Compound; Space group; Functional; Elastic constant C33 [GPa]; Elastic constant C44 [GPa]; Drude plasma energy (mean over directions) [eV]; Drude plasma energy (in the basal plane) [eV]; Drude plasma energy (along c) [eV]; Resistivity times mean free path, ρλ (mean over directions) [10⁻¹⁶ Ω m²]
NiAgTe (nickel silver telluride); P4/nmm; PBEsol; 163.9; 10.65; 4.365; 4.504; 4.073; 13.34